Simulation summary

* V3MoAl2N2 in P3m1: r2SCAN density of states within about 0.2 eV of the Fermi level 0.679 states/eV per atom